With transition-state theory with Eckart tunneling on r²SCAN-D4//ωB97X-D3(BJ), we obtain for the exchange reaction SiHCl3(g) + BCl3(g) → SiCl4(g) + BHCl2(g) (remark: not checked against measurements) a common logarithm of the high-pressure limiting rate coefficient in cm³ molecule⁻¹ s⁻¹ at 100 °C of -30.1, a common logarithm of the high-pressure limiting rate coefficient in cm³ molecule⁻¹ s⁻¹ at 200 °C of -26.8, a common logarithm of the high-pressure limiting rate coefficient in cm³ molecule⁻¹ s⁻¹ at 300 °C of -24.6 and a common logarithm of the high-pressure limiting rate coefficient in cm³ molecule⁻¹ s⁻¹ at 400 °C of -23.1.
With transition-state theory with Eckart tunneling on r²SCAN-D4//ωB97X-D3(BJ), we obtain for the abstraction reaction In(CH3)3 + Cl → In(CH2)(CH3)2 + HCl in the gas phase (remark: overstated, as the saddle lies below the reactants; the pair may be trapped as a complex) a common logarithm of the high-pressure limiting rate coefficient in cm³ molecule⁻¹ s⁻¹ at 100 °C of -9.4, a common logarithm of the high-pressure limiting rate coefficient in cm³ molecule⁻¹ s⁻¹ at 200 °C of -9.3, a common logarithm of the high-pressure limiting rate coefficient in cm³ molecule⁻¹ s⁻¹ at 300 °C of -9.3 and a common logarithm of the high-pressure limiting rate coefficient in cm³ molecule⁻¹ s⁻¹ at 400 °C of -9.3.
With transition-state theory with Eckart tunneling on PW6B95-D3(BJ)//ωB97X-D3(BJ), we obtain for the gas-phase silylation Nb((CH3)3CN)(N(CH3)2)3 + SiH4 → Nb((CH3)3CN)(N(CH3)2)2(SiH3) + HN(CH3)2 (remark: not checked against measurements) a common logarithm of the high-pressure limiting rate coefficient in cm³ molecule⁻¹ s⁻¹ at 100 °C of -28.8, a common logarithm of the high-pressure limiting rate coefficient in cm³ molecule⁻¹ s⁻¹ at 200 °C of -25.3, a common logarithm of the high-pressure limiting rate coefficient in cm³ molecule⁻¹ s⁻¹ at 300 °C of -22.9 and a common logarithm of the high-pressure limiting rate coefficient in cm³ molecule⁻¹ s⁻¹ at 400 °C of -21.3.
Calculations on the addition reaction MoO2Br2 + HCHO → Mo(HCOO)(OH)Br2 in the gas phase with transition-state theory with Eckart tunneling on PBE0-D3(BJ)//ωB97X-D3(BJ) (remark: not checked against measurements; needs a change of spin, so may be far slower; may be far slower at low pressure) yield a log10 of the high-pressure-limit rate constant (cm³ molecule⁻¹ s⁻¹) for the singlet pathway at 100 °C of -40.1, a log10 of the high-pressure-limit rate constant (cm³ molecule⁻¹ s⁻¹) for the singlet pathway at 200 °C of -35.3, a log10 of the high-pressure-limit rate constant (cm³ molecule⁻¹ s⁻¹) for the singlet pathway at 300 °C of -31.9 and a log10 of the high-pressure-limit rate constant (cm³ molecule⁻¹ s⁻¹) for the singlet pathway at 400 °C of -29.5.
With transition-state theory with Eckart tunneling on CCSD(T)//ωB97X-D3(BJ), we obtain for the gas-phase reaction H2O + SiH(OSiH3)3 → H2 + Si(OH)(OSiH3)3 (second reactant: a molecular model of a hydride; surface modeled: silica) (remark: not checked against measurements) a common logarithm of the high-pressure limiting rate coefficient in cm³ molecule⁻¹ s⁻¹ at 100 °C of -34.2, a common logarithm of the high-pressure limiting rate coefficient in cm³ molecule⁻¹ s⁻¹ at 200 °C of -29.9, a common logarithm of the high-pressure limiting rate coefficient in cm³ molecule⁻¹ s⁻¹ at 300 °C of -27.1 and a common logarithm of the high-pressure limiting rate coefficient in cm³ molecule⁻¹ s⁻¹ at 400 °C of -25.0.
With transition-state theory with Eckart tunneling on ωB97M-V//ωB97X-D3(BJ), we obtain for the gas-phase reaction HfCpCl3 + Si(OSiH3)3 → HfCpCl2 + SiCl(OSiH3)3 (second reactant: a molecular model of an E′ centre, which is a threefold Si with an unpaired electron; surface modeled: silica) (remark: not checked against measurements; overstated, as the saddle lies below the reactants; strong spin-orbit coupling is left out) a common logarithm of the high-pressure limiting rate coefficient in cm³ molecule⁻¹ s⁻¹ at 100 °C of -18.1, a common logarithm of the high-pressure limiting rate coefficient in cm³ molecule⁻¹ s⁻¹ at 200 °C of -18.0, a common logarithm of the high-pressure limiting rate coefficient in cm³ molecule⁻¹ s⁻¹ at 300 °C of -17.9 and a common logarithm of the high-pressure limiting rate coefficient in cm³ molecule⁻¹ s⁻¹ at 400 °C of -17.7.
With transition-state theory with Eckart tunneling on ωB97M-V//ωB97X-D3(BJ), we obtain for the gas-phase protolysis Cu(iPr-amd) + N2H4 → Cu(NH2NH) + HiPr-amd (HiPr-amd: N,N'-diisopropylacetamidine, iPr-amd: N,N'-diisopropylacetamidinate) (remark: this method missed its lab check on rates; in ωB97M-V at 300 °C it's limited by the products' separation, so only an upper bound; overstated, as the saddle lies below the reactants; the pair may be trapped as a complex) a common logarithm of the high-pressure limiting rate coefficient in cm³ molecule⁻¹ s⁻¹ at 100 °C of -19.2, a common logarithm of the high-pressure limiting rate coefficient in cm³ molecule⁻¹ s⁻¹ at 200 °C of -16.8, a common logarithm of the high-pressure limiting rate coefficient in cm³ molecule⁻¹ s⁻¹ at 300 °C of -15.3 and a common logarithm of the high-pressure limiting rate coefficient in cm³ molecule⁻¹ s⁻¹ at 400 °C of -14.1.
With transition-state theory with Eckart tunneling on PW6B95-D3(BJ)//ωB97X-D3(BJ), we obtain for the gas-phase addition Ta((CH3)3CN)(N(CH3)2)3 + H2O → Ta((CH3)3CNH)(N(CH3)2)3(OH) (remark: not checked against measurements; may be far slower at low pressure) a common logarithm of the high-pressure limiting rate coefficient in cm³ molecule⁻¹ s⁻¹ at 100 °C of -15.9, a common logarithm of the high-pressure limiting rate coefficient in cm³ molecule⁻¹ s⁻¹ at 200 °C of -15.4, a common logarithm of the high-pressure limiting rate coefficient in cm³ molecule⁻¹ s⁻¹ at 300 °C of -15.0 and a common logarithm of the high-pressure limiting rate coefficient in cm³ molecule⁻¹ s⁻¹ at 400 °C of -14.7.
Calculations on the gas-phase abstraction AlH(CH3)2 + NH2 → Al(CH3)2 + NH3 with transition-state theory with Eckart tunneling on ωB97M-V//ωB97X-D3(BJ) (remark: in ωB97M-V at 300 °C it's limited by collisions, so only an upper bound; overstated, as the saddle lies below the reactants) yield a common logarithm of the high-pressure limiting rate coefficient in cm³ molecule⁻¹ s⁻¹ at 100 °C of -9.2, a common logarithm of the high-pressure limiting rate coefficient in cm³ molecule⁻¹ s⁻¹ at 200 °C of -9.2, a common logarithm of the high-pressure limiting rate coefficient in cm³ molecule⁻¹ s⁻¹ at 300 °C of -9.1 and a common logarithm of the high-pressure limiting rate coefficient in cm³ molecule⁻¹ s⁻¹ at 400 °C of -9.1.
With transition-state theory with Eckart tunneling on CCSD(T)//ωB97X-D3(BJ), we obtain for the gas-phase protolysis TiCl4 + HN(CH3)2 → Ti(N(CH3)2)Cl3 + HCl (remark: the same calculation in ωB97M-V missed its lab check on rates; its basis overbinds saddles with such heavy atoms, so the barrier is probably too low) a common logarithm of the high-pressure limiting rate coefficient in cm³ molecule⁻¹ s⁻¹ at 100 °C of -20.6, a common logarithm of the high-pressure limiting rate coefficient in cm³ molecule⁻¹ s⁻¹ at 200 °C of -19.2, a common logarithm of the high-pressure limiting rate coefficient in cm³ molecule⁻¹ s⁻¹ at 300 °C of -18.3 and a common logarithm of the high-pressure limiting rate coefficient in cm³ molecule⁻¹ s⁻¹ at 400 °C of -17.6.
Calculations on the reaction of NbCl5 with HI to form NbCl4I and HCl in the gas phase with transition-state theory with Eckart tunneling on PW6B95-D3(BJ)//ωB97X-D3(BJ) (remark: the same calculation in ωB97M-V missed its lab check on rates) yield a common logarithm of the high-pressure limiting rate coefficient in cm³ molecule⁻¹ s⁻¹ at 100 °C of -16.6, a common logarithm of the high-pressure limiting rate coefficient in cm³ molecule⁻¹ s⁻¹ at 200 °C of -15.9, a common logarithm of the high-pressure limiting rate coefficient in cm³ molecule⁻¹ s⁻¹ at 300 °C of -15.3 and a common logarithm of the high-pressure limiting rate coefficient in cm³ molecule⁻¹ s⁻¹ at 400 °C of -14.9.
Calculations on the gas-phase silylation SiH(N(CH3)2)3 + SiH4 → CH3N(CH3)SiH(SiH3)N(CH3)CH3 + HN(CH3)2 with transition-state theory with Eckart tunneling on r²SCAN-D4//ωB97X-D3(BJ) (remark: not checked against measurements) yield a common logarithm of the high-pressure limiting rate coefficient in cm³ molecule⁻¹ s⁻¹ at 100 °C of -38.7, a common logarithm of the high-pressure limiting rate coefficient in cm³ molecule⁻¹ s⁻¹ at 200 °C of -33.4, a common logarithm of the high-pressure limiting rate coefficient in cm³ molecule⁻¹ s⁻¹ at 300 °C of -29.8 and a common logarithm of the high-pressure limiting rate coefficient in cm³ molecule⁻¹ s⁻¹ at 400 °C of -27.3.
With transition-state theory with Eckart tunneling on ωB97M-V//ωB97X-D3(BJ), we obtain for the gas-phase oxidative addition RhCp(CO) + H2O → RhHCp(OH)(CO) (remark: this method missed its lab check on rates; may be far slower at low pressure) a common logarithm of the high-pressure limiting rate coefficient in cm³ molecule⁻¹ s⁻¹ at 100 °C of -16.9, a common logarithm of the high-pressure limiting rate coefficient in cm³ molecule⁻¹ s⁻¹ at 200 °C of -16.3, a common logarithm of the high-pressure limiting rate coefficient in cm³ molecule⁻¹ s⁻¹ at 300 °C of -15.8 and a common logarithm of the high-pressure limiting rate coefficient in cm³ molecule⁻¹ s⁻¹ at 400 °C of -15.4.
Calculations on the gas-phase protolysis AlH(CH3)2 + CH3OH → AlH(CH3O)(CH3) + CH4 with transition-state theory with Eckart tunneling on CCSD(T)//ωB97X-D3(BJ) (remark: the same calculation in ωB97M-V missed its lab check on rates; overstated, as the saddle lies below the reactants) yield a common logarithm of the high-pressure limiting rate coefficient in cm³ molecule⁻¹ s⁻¹ at 100 °C of -12.4, a common logarithm of the high-pressure limiting rate coefficient in cm³ molecule⁻¹ s⁻¹ at 200 °C of -12.7, a common logarithm of the high-pressure limiting rate coefficient in cm³ molecule⁻¹ s⁻¹ at 300 °C of -12.9 and a common logarithm of the high-pressure limiting rate coefficient in cm³ molecule⁻¹ s⁻¹ at 400 °C of -13.1.
With transition-state theory with Eckart tunneling on ωB97M-V//ωB97X-D3(BJ), we obtain for the reaction of MoF6 with HCl to form MoClF5 and HF in the gas phase (remark: this method missed its lab check on rates; part of the path wasn't followed, so the barrier may be higher) a common logarithm of the high-pressure limiting rate coefficient in cm³ molecule⁻¹ s⁻¹ at 100 °C of -26.2, a common logarithm of the high-pressure limiting rate coefficient in cm³ molecule⁻¹ s⁻¹ at 200 °C of -23.4, a common logarithm of the high-pressure limiting rate coefficient in cm³ molecule⁻¹ s⁻¹ at 300 °C of -21.5 and a common logarithm of the high-pressure limiting rate coefficient in cm³ molecule⁻¹ s⁻¹ at 400 °C of -20.1.
With transition-state theory with Eckart tunneling on CCSD(T)//ωB97X-D3(BJ), we obtain for the vapor-phase conversion of PtCl2(CO)2 into PtH(SiH3)Cl2(CO)2 via SiH4 oxidative addition (remark: the same calculation in ωB97M-V missed its lab check on rates; may be far slower at low pressure; its basis overbinds saddles with such heavy atoms, so the barrier is probably too low) a common logarithm of the high-pressure limiting rate coefficient in cm³ molecule⁻¹ s⁻¹ at 100 °C of -25.0, a common logarithm of the high-pressure limiting rate coefficient in cm³ molecule⁻¹ s⁻¹ at 200 °C of -22.3, a common logarithm of the high-pressure limiting rate coefficient in cm³ molecule⁻¹ s⁻¹ at 300 °C of -20.6 and a common logarithm of the high-pressure limiting rate coefficient in cm³ molecule⁻¹ s⁻¹ at 400 °C of -19.3.
With transition-state theory with Eckart tunneling on PBE0-D3(BJ)//ωB97X-D3(BJ), we obtain for the gas-phase reaction Si(CH3)3(N(CH3)2) + Si(OH)2(OSiH3)2 → Si(CH3)3(OSi(OH)(OSiH3)2) + HN(CH3)2 (second reactant: a molecular model of a geminal silanol; surface modeled: silica) (remark: not checked against measurements) a common logarithm of the high-pressure limiting rate coefficient in cm³ molecule⁻¹ s⁻¹ at 100 °C of -21.4, a common logarithm of the high-pressure limiting rate coefficient in cm³ molecule⁻¹ s⁻¹ at 200 °C of -20.7, a common logarithm of the high-pressure limiting rate coefficient in cm³ molecule⁻¹ s⁻¹ at 300 °C of -20.2 and a common logarithm of the high-pressure limiting rate coefficient in cm³ molecule⁻¹ s⁻¹ at 400 °C of -19.8.
Calculations on the gas-phase protolysis AlCl3 + HCOOH → Al(HCOO)Cl2 + HCl with transition-state theory with Eckart tunneling on r²SCAN-D4//ωB97X-D3(BJ) (remark: the same calculation in ωB97M-V missed its lab check on rates; overstated, as the saddle lies below the reactants) yield a common logarithm of the high-pressure limiting rate coefficient in cm³ molecule⁻¹ s⁻¹ at 100 °C of -10.2, a common logarithm of the high-pressure limiting rate coefficient in cm³ molecule⁻¹ s⁻¹ at 200 °C of -10.9, a common logarithm of the high-pressure limiting rate coefficient in cm³ molecule⁻¹ s⁻¹ at 300 °C of -11.3 and a common logarithm of the high-pressure limiting rate coefficient in cm³ molecule⁻¹ s⁻¹ at 400 °C of -11.6.
With transition-state theory with Eckart tunneling on PBE0-D3(BJ)//ωB97X-D3(BJ), we obtain for the gas-phase protolysis Rh(acac)(cod) + N2H4 → Rh(NH2NH)(cod) + Hacac (Hacac: acetylacetone (enol), acac: acetylacetonate, cod: 1,5-cyclooctadiene) (remark: the same calculation in ωB97M-V missed its lab check on rates) a common logarithm of the high-pressure limiting rate coefficient in cm³ molecule⁻¹ s⁻¹ at 100 °C of -23.2, a common logarithm of the high-pressure limiting rate coefficient in cm³ molecule⁻¹ s⁻¹ at 200 °C of -21.4, a common logarithm of the high-pressure limiting rate coefficient in cm³ molecule⁻¹ s⁻¹ at 300 °C of -20.2 and a common logarithm of the high-pressure limiting rate coefficient in cm³ molecule⁻¹ s⁻¹ at 400 °C of -19.3.
With transition-state theory with Eckart tunneling on PBE0-D3(BJ)//ωB97X-D3(BJ), we obtain for the gas-phase abstraction Al(CH3)2Cl + H → Al(CH3)2 + HCl a common logarithm of the high-pressure limiting rate coefficient in cm³ molecule⁻¹ s⁻¹ at 100 °C of -19.6, a common logarithm of the high-pressure limiting rate coefficient in cm³ molecule⁻¹ s⁻¹ at 200 °C of -17.6, a common logarithm of the high-pressure limiting rate coefficient in cm³ molecule⁻¹ s⁻¹ at 300 °C of -16.4 and a common logarithm of the high-pressure limiting rate coefficient in cm³ molecule⁻¹ s⁻¹ at 400 °C of -15.5.
With transition-state theory with Eckart tunneling on PBE0-D3(BJ)//ωB97X-D3(BJ), we obtain for the gas-phase ligand exchange Ir(acac)(CO)2 + BCl3 → IrCl(CO)2 + BCl2OC(CH3)(CHC(CH3)(O)) (acac: acetylacetonate) (remark: not checked against measurements; overstated, as the saddle lies below the reactants) a common logarithm of the high-pressure limiting rate coefficient in cm³ molecule⁻¹ s⁻¹ at 100 °C of -15.7, a common logarithm of the high-pressure limiting rate coefficient in cm³ molecule⁻¹ s⁻¹ at 200 °C of -15.6, a common logarithm of the high-pressure limiting rate coefficient in cm³ molecule⁻¹ s⁻¹ at 300 °C of -15.5 and a common logarithm of the high-pressure limiting rate coefficient in cm³ molecule⁻¹ s⁻¹ at 400 °C of -15.5.
With transition-state theory with Eckart tunneling on PW6B95-D3(BJ)//ωB97X-D3(BJ), we obtain for the gas-phase reaction Hf(MeCp)2(CH3)2 + HOSiH2OSiH2OH → Hf(OSiH2OSiH2OH)(MeCp)(CH3)2 + MeCpH (path: direct proton transfer from the second OH; second reactant: a molecular model of a pair of neighbouring silanols; surface modeled: silica; MeCpH: 1-methylcyclopentadiene) (remark: not checked against measurements; part of the path wasn't followed, so the barrier may be higher) a common logarithm of the high-pressure limiting rate coefficient in cm³ molecule⁻¹ s⁻¹ at 100 °C of -27.1, a common logarithm of the high-pressure limiting rate coefficient in cm³ molecule⁻¹ s⁻¹ at 200 °C of -25.1, a common logarithm of the high-pressure limiting rate coefficient in cm³ molecule⁻¹ s⁻¹ at 300 °C of -23.8 and a common logarithm of the high-pressure limiting rate coefficient in cm³ molecule⁻¹ s⁻¹ at 400 °C of -22.8.
Calculations on the gas-phase oxidative addition RhCp + CH4 → RhH(CH3)Cp with transition-state theory with Eckart tunneling on CCSD(T)//ωB97X-D3(BJ) (remark: the same calculation in ωB97M-V missed its lab check on rates; needs a change of spin, so may be far slower; may be far slower at low pressure; its basis overbinds saddles with such heavy atoms, so the barrier is probably too low) yield a log10 of the high-pressure-limit rate constant (cm³ molecule⁻¹ s⁻¹) for the singlet pathway at 100 °C of -11.0, a log10 of the high-pressure-limit rate constant (cm³ molecule⁻¹ s⁻¹) for the singlet pathway at 200 °C of -11.3, a log10 of the high-pressure-limit rate constant (cm³ molecule⁻¹ s⁻¹) for the singlet pathway at 300 °C of -11.5 and a log10 of the high-pressure-limit rate constant (cm³ molecule⁻¹ s⁻¹) for the singlet pathway at 400 °C of -11.5.
Calculations on the gas-phase ligand exchange Nb((CH3)3CN)(N(CH3)2)3 + SiH2Cl2 → Nb((CH3)3CN)(N(CH3)2)2Cl + SiH2ClN(CH3)2 with transition-state theory with Eckart tunneling on ωB97M-V//ωB97X-D3(BJ) (remark: not checked against measurements; overstated, as the saddle lies below the reactants) yield a common logarithm of the high-pressure limiting rate coefficient in cm³ molecule⁻¹ s⁻¹ at 100 °C of -16.1, a common logarithm of the high-pressure limiting rate coefficient in cm³ molecule⁻¹ s⁻¹ at 200 °C of -16.1, a common logarithm of the high-pressure limiting rate coefficient in cm³ molecule⁻¹ s⁻¹ at 300 °C of -16.1 and a common logarithm of the high-pressure limiting rate coefficient in cm³ molecule⁻¹ s⁻¹ at 400 °C of -16.1.
Calculations on the gas-phase reaction WF6 + SiH(OSiH3)3 → WHF5 + SiF(OSiH3)3 (second reactant: a molecular model of a hydride; surface modeled: silica) with transition-state theory with Eckart tunneling on PBE0-D3(BJ)//ωB97X-D3(BJ) (remark: not checked against measurements) yield a common logarithm of the high-pressure limiting rate coefficient in cm³ molecule⁻¹ s⁻¹ at 100 °C of -28.1, a common logarithm of the high-pressure limiting rate coefficient in cm³ molecule⁻¹ s⁻¹ at 200 °C of -25.4, a common logarithm of the high-pressure limiting rate coefficient in cm³ molecule⁻¹ s⁻¹ at 300 °C of -23.6 and a common logarithm of the high-pressure limiting rate coefficient in cm³ molecule⁻¹ s⁻¹ at 400 °C of -22.3.
With transition-state theory with Eckart tunneling on r²SCAN-D4//ωB97X-D3(BJ), we obtain for the gas-phase silylation IrH(CO)4 + SiH4 → Ir(SiH3)(CO)4 + H2 (remark: not checked against measurements) a common logarithm of the high-pressure limiting rate coefficient in cm³ molecule⁻¹ s⁻¹ at 100 °C of -43.4, a common logarithm of the high-pressure limiting rate coefficient in cm³ molecule⁻¹ s⁻¹ at 200 °C of -37.1, a common logarithm of the high-pressure limiting rate coefficient in cm³ molecule⁻¹ s⁻¹ at 300 °C of -32.9 and a common logarithm of the high-pressure limiting rate coefficient in cm³ molecule⁻¹ s⁻¹ at 400 °C of -29.9.
With transition-state theory with Eckart tunneling on PW6B95-D3(BJ)//ωB97X-D3(BJ), we obtain for the exchange reaction HfCl4(g) + Zn(C2H5)2(g) → Hf(C2H5)Cl3(g) + Zn(C2H5)Cl(g) (remark: not checked against measurements; part of the path wasn't followed, so the barrier may be higher; overstated, as the saddle lies below the reactants) a common logarithm of the high-pressure limiting rate coefficient in cm³ molecule⁻¹ s⁻¹ at 100 °C of -12.1, a common logarithm of the high-pressure limiting rate coefficient in cm³ molecule⁻¹ s⁻¹ at 200 °C of -12.7, a common logarithm of the high-pressure limiting rate coefficient in cm³ molecule⁻¹ s⁻¹ at 300 °C of -13.2 and a common logarithm of the high-pressure limiting rate coefficient in cm³ molecule⁻¹ s⁻¹ at 400 °C of -13.5.
With transition-state theory with Eckart tunneling on CCSD(T)//ωB97X-D3(BJ), we obtain for the reaction of TiCl4 with SiH2Cl2 to form Ti(SiHCl2)Cl3 and HCl in the gas phase (remark: not checked against measurements; its basis overbinds saddles with such heavy atoms, so the barrier is probably too low) a common logarithm of the high-pressure limiting rate coefficient in cm³ molecule⁻¹ s⁻¹ at 100 °C of -42.3, a common logarithm of the high-pressure limiting rate coefficient in cm³ molecule⁻¹ s⁻¹ at 200 °C of -36.3, a common logarithm of the high-pressure limiting rate coefficient in cm³ molecule⁻¹ s⁻¹ at 300 °C of -32.4 and a common logarithm of the high-pressure limiting rate coefficient in cm³ molecule⁻¹ s⁻¹ at 400 °C of -29.6.
Calculations on the gas-phase addition MoO2(acac)2 + H2 → Mo(acac)2(OH)2 (acac: acetylacetonate) with transition-state theory with Eckart tunneling on PW6B95-D3(BJ)//ωB97X-D3(BJ) (remark: not checked against measurements; needs a change of spin, so may be far slower; may be far slower at low pressure; a path in another spin may be far faster) yield a log10 of the high-pressure-limit rate constant (cm³ molecule⁻¹ s⁻¹) for the singlet pathway at 100 °C of -35.9, a log10 of the high-pressure-limit rate constant (cm³ molecule⁻¹ s⁻¹) for the singlet pathway at 200 °C of -31.7, a log10 of the high-pressure-limit rate constant (cm³ molecule⁻¹ s⁻¹) for the singlet pathway at 300 °C of -28.6 and a log10 of the high-pressure-limit rate constant (cm³ molecule⁻¹ s⁻¹) for the singlet pathway at 400 °C of -26.3.
Calculations on the exchange reaction SiHCl3(g) + TiCl4(g) → SiCl4(g) + TiHCl3(g) with transition-state theory with Eckart tunneling on ωB97M-V//ωB97X-D3(BJ) (remark: not checked against measurements) yield a common logarithm of the high-pressure limiting rate coefficient in cm³ molecule⁻¹ s⁻¹ at 100 °C of -32.8, a common logarithm of the high-pressure limiting rate coefficient in cm³ molecule⁻¹ s⁻¹ at 200 °C of -29.0, a common logarithm of the high-pressure limiting rate coefficient in cm³ molecule⁻¹ s⁻¹ at 300 °C of -26.5 and a common logarithm of the high-pressure limiting rate coefficient in cm³ molecule⁻¹ s⁻¹ at 400 °C of -24.7.
Calculations on the reaction of RhCl(CO)2 with H2O2 to form Rh(OOH)(CO)2 and HCl in the gas phase with transition-state theory with Eckart tunneling on PBE0-D3(BJ)//ωB97X-D3(BJ) (remark: the same calculation in ωB97M-V missed its lab check on rates) yield a common logarithm of the high-pressure limiting rate coefficient in cm³ molecule⁻¹ s⁻¹ at 100 °C of -17.5, a common logarithm of the high-pressure limiting rate coefficient in cm³ molecule⁻¹ s⁻¹ at 200 °C of -16.9, a common logarithm of the high-pressure limiting rate coefficient in cm³ molecule⁻¹ s⁻¹ at 300 °C of -16.4 and a common logarithm of the high-pressure limiting rate coefficient in cm³ molecule⁻¹ s⁻¹ at 400 °C of -16.1.
Calculations on gas-phase CH4 oxidative addition at the iridium center of [Ir(acac)(CO)] affording [IrH(acac)(CH3)(CO)] (acac: acetylacetonate) with transition-state theory with Eckart tunneling on ωB97M-V//ωB97X-D3(BJ) (remark: this method missed its lab check on rates; in ωB97M-V at 300 °C it's limited by collisions, so only an upper bound; overstated, as the saddle lies below the reactants; may be far slower at low pressure) yield a common logarithm of the high-pressure limiting rate coefficient in cm³ molecule⁻¹ s⁻¹ at 100 °C of -9.2, a common logarithm of the high-pressure limiting rate coefficient in cm³ molecule⁻¹ s⁻¹ at 200 °C of -9.2, a common logarithm of the high-pressure limiting rate coefficient in cm³ molecule⁻¹ s⁻¹ at 300 °C of -9.2 and a common logarithm of the high-pressure limiting rate coefficient in cm³ molecule⁻¹ s⁻¹ at 400 °C of -9.1.